DFT results

| compound | space group | method | remark | formation energy [eV per atom] |
|---|---|---|---|---|
| La₃Ru₄Fe₄B₆ (lanthanum ruthenium iron boride) | Fmm2 | r2SCAN | doubtful: it includes the strain energy of another functional's geometry | -0.30 |
| Al₃N₂As | Imm2 | MACE-MPA-0 (machine-learned potential) | - | -0.95 |